Computed values

crystal	symmetry	case	functional	remark	result
NbC	Fm-3m	O trapped at a vacancy of Nb, O next to 5 Nb, host C displaced off the lattice sites, including the vacancy's formation, O taken from H2O with release of H2, removed Nb referred to the pure element	r2SCAN meta-GGA	not checked against measurements; the defect's cell may have distorted, which slightly raises its energy	dissolution energy neglecting zero-point vibrations 4.63 eV; heat of solution with zero-point correction 4.39 eV
amorphous phase of TiSi$_2$O$_6$	-	one H2O molecule, lowest-energy site in one cell, centered 2.32 Å from the nearest atom of the pristine glass, shortest contact H–O 1.58 Å	r2SCAN+rVV10	not checked against measurements; a learned potential made the glass	insertion energy (from the gas phase, negative when bound) -1.13 eV; vibrational zero-point contribution to the solution energy E$_{sol}$ 0.13 eV
TaN (tantalum nitride)	P-62m	V_N–P complex, 5 Ta and 2 N around the P atom, energy to form the vacancy counted, P2 gas as the P source, removed N placed in a pure N reservoir	RPBE on rescaled r2SCAN geometries	not checked against measurements	dissolution energy neglecting zero-point vibrations 2.97 eV; E$_{sol}$ incl. r2SCAN ZPE 3.04 eV
Ta$_2$AlC	P6$_3$/mmc	N$_\text{i}$ center, energetically preferred site, N with 3 Al and 2 Ta neighbors, NH$_3$ as the N source, H$_2$ released	RPBE on rescaled r2SCAN geometries	not checked against measurements	dissolution energy neglecting zero-point vibrations -0.12 eV; E$_{sol}$ incl. r2SCAN ZPE -0.51 eV
an extra W atom in amorphous Zr2Al2O7	-	charge 0, mean over cells' lowest sites	PBEsol on r2SCAN geometries	not checked against measurements; a learned potential made the glass; an electronic state is unsure	E$_{sol}$ (ref. bulk W) 4.12 eV; solution energy (atomic W reference) -5.03 eV
interstitial Co in amorphous GeSe	-	charge state q = 0, lowest-energy site per supercell, averaged over supercells	r2SCAN+rVV10 on r2SCAN geometries	not checked against measurements; a learned potential made the glass; an electronic state is unsure	E$_{sol}$ (ref. bulk Co) -0.20 eV; solution energy (atomic Co reference) -5.09 eV
Ta$_5$N$_6$	P6$_3$/mcm	Bi$_\text{N}$ center	PBEsol on r2SCAN geometries	not checked against measurements	heat of solution of bismuth (references: bulk Bi, N$_2$) 8.32 eV
CoSi (cobalt monosilicide)	P2$_1$3	V_Si–He complex, He neighbors: 7 Co + 6 Si, incl. vacancy formation energy, μ(He) from He(g), μ(Si) from elemental Si	PBEsol on rescaled r2SCAN geometries	not checked against measurements	dissolution energy neglecting zero-point vibrations 5.05 eV; E$_{sol}$ incl. r2SCAN ZPE 5.15 eV
RhAl (rhodium aluminide)	Pm-3m	La$_\text{Rh}$ center, chemical-potential range limited by precipitation of the pure elements or by vacancies forming spontaneously, without other compounds as competing phases	RPBE on r2SCAN geometries	not checked against measurements; may not be converged with the cell's size	heat of solution of bulk lanthanum at the Rh-rich limit 5.48 eV; heat of solution of bulk lanthanum at the Al-rich limit 3.90 eV
an extra Sn atom in amorphous Ta3N5	-	charge +4, Fermi level at mid-gap, mean over cells' lowest sites	PBEsol on r2SCAN geometries	not checked against measurements; a learned potential made the glass	E$_{sol}$ (ref. bulk Sn) -1.39 eV; solution energy (atomic Sn reference) -4.96 eV
TaC (tantalum carbide)	Fm-3m	Y$_\text{Ta}$ center	r2SCAN meta-GGA	not checked against measurements	Y impurity formation energy, referenced to bulk Y and bulk Ta 0.50 eV
OSG network (SiCOH) of composition Si$_{22}$C$_{22}$O$_{33}$H$_{66}$ with as many CH3 groups as silicon atoms	-	one NO molecule, lowest-energy site in one cell, centered 2.16 Å from the nearest atom of the pristine glass, shortest contact N–H 2.45 Å	r2SCAN+rVV10	not checked against measurements; the glass is a bond-switching model; the search can miss sites where the gas takes an electron or reacts	insertion energy (from the gas phase, negative when bound) -0.24 eV; vibrational zero-point contribution to the solution energy E$_{sol}$ 0.02 eV
NiSi$_2$ (nickel disilicide)	Fm-3m	Bi$_\text{Si}$ center, chemical-potential range limited by precipitation of the pure elements or by vacancies forming spontaneously, without other compounds as competing phases	RPBE on r2SCAN geometries	not checked against measurements	heat of solution of bulk bismuth at the Ni-rich limit 2.25 eV; heat of solution of bulk bismuth at the Si-rich limit 2.72 eV
interstitial Ir in amorphous GeS$_2$	-	charge state q = 0, lowest-energy site per supercell, averaged over supercells	HSE06 on r2SCAN geometries	not checked against measurements; a learned potential made the glass; the guest binds to a flaw of the glass in some cells	solution energy (atomic Ir reference) -6.63 eV
TiN (titanium nitride)	Fm-3m	Nb$_\text{Ti}$ center	r2SCAN meta-GGA	not checked against measurements	Nb impurity formation energy, referenced to bulk Nb and bulk Ti 1.69 eV
Re (rhenium)	P6$_3$/mmc	Ge$_\text{Re}$ center	r2SCAN meta-GGA	not checked against measurements	dissolution energy of Ge, referenced to bulk Ge 0.56 eV
Ni$_2$Al$_3$	P-3m1	V_Ni–B complex, B coordination: 8 Al + 3 Ni, vacancy E$_f$ included, reference states: α-B (rhombohedral) and pure Ni	r2SCAN meta-GGA	not checked against measurements	dissolution energy neglecting zero-point vibrations 2.52 eV
an extra Be atom in amorphous Ti37Al27C36	-	relaxed from the largest voids, mean over sites	RPBE on r2SCAN geometries	not checked against measurements; a learned potential made the glass; the glass settled further at some sites	E$_{sol}$ (ref. bulk Be) 0.06 eV
an extra Hf atom in amorphous TiN	-	relaxed from the largest voids, mean over sites	RPBE on r2SCAN geometries	not checked against measurements; a learned potential made the glass; an estimate, as the glass settled further at some sites	E$_{sol}$ (ref. bulk Hf) -0.50 eV
IrSi (iridium monosilicide)	Pnma	Li$_\text{Si}$ center, chemical-potential range limited by precipitation of the pure elements or by vacancies forming spontaneously, without other compounds as competing phases	PBEsol on r2SCAN geometries	not checked against measurements	heat of solution of bulk lithium at the Ir-rich limit 0.53 eV; heat of solution of bulk lithium at the Si-rich limit 1.99 eV
ZrSi$_2$ (zirconium disilicide)	Cmcm	Ru$_\text{Si}$ center, lowest of the nonequivalent sites, elemental-reference or zero-vacancy-energy bounds for the rich limits, equilibrium with other compounds disregarded	PBEsol on r2SCAN geometries	not checked against measurements	heat of solution of bulk ruthenium at the Zr-rich limit -0.22 eV; heat of solution of bulk ruthenium at the Si-rich limit 0.92 eV
MoC (molybdenum monocarbide)	P-6m2	Pt$_\text{i}$ center	r2SCAN meta-GGA	not checked against measurements; it pushes an atom of C off its site	dissolution energy of Pt, referenced to bulk Pt 9.85 eV
interstitial Pd in amorphous Ta$_{50}$C$_{25}$N$_{25}$	-	atom relaxed after insertion at the largest voids, unweighted mean over sites	r2SCAN meta-GGA	not checked against measurements; a learned potential made the glass; the glass settled further at some sites	E$_{sol}$ (ref. bulk Pd) 0.45 eV
Ti2AlN	P63/mmc	V on Al's site	RPBE on r2SCAN geometries	not checked against measurements	V impurity formation energy, referenced to bulk V and bulk Al 1.34 eV